DFT results

Q: What does DFT (PBEsol) give for A15 Nb$_3$Sb (r2SCAN structure)?
A: The ρ₀λ product (constant mean free path approximation) is 31.2 ×10⁻¹⁶ Ω m².